DFT results

## Zn₃(SO₄)S₂ (space group P2₁)
PBE results
E_f: -1.11 eV per atom

## CsCrO₂ (space group Pna2₁)
r2SCAN+U+rVV10 results
E_f: -1.85 eV per atom

## MnSnO₃(OH) (space group Cc)
r2SCAN+rVV10 results
E_f: -1.80 eV per atom

## K2NiF4-type Rb₂MgF₄ (space group I4/mmm)
PBE0 results
E_f: -3.22 eV per atom

## LaWN₃ (lanthanum tungsten nitride) (space group Pna2₁)
r2SCANh results
E_f: -1.20 eV per atom

## RbFeF₄ (rubidium tetrafluoroferrate(III)) (space group P4/mbm)
r2SCAN+U results
E_f: -2.83 eV per atom

## At₂ICl (space group Pm)
r2SCAN+rVV10 results
E_f: -0.15 eV per atom

## Cu4FeGe2S7 (space group C2)
r2SCAN results
E_f: -0.45 eV per atom

## Gd₂MnTiO₆ (space group P2₁/c)
PBE results
E_f: -2.94 eV per atom

## GdTa₂B₆ (space group P6/mmm)
PBE results
E_f: -0.64 eV per atom

## Zr2Ta3B3N2 (space group Cmcm)
PBE results
E_f: -1.17 eV per atom

## Li₁₄MgO₈ (space group F4̄3m)
r2SCAN results
E_f: -2.01 eV per atom

## Li₇PH₄ (space group I4/mmm)
PBEsol results
E_f: -0.50 eV per atom

## Rb₂NiPdF₆ (space group P4/mmm)
r2SCAN+U results
E_f: -2.40 eV per atom

## Ba2FeH6 (space group Fm-3m)
PBE results
E_f: -0.47 eV per atom

## Bi₂FeCrO₆ (bismuth iron chromium oxide) (space group R3)
r2SCAN+rVV10 results
E_f: -1.72 eV per atom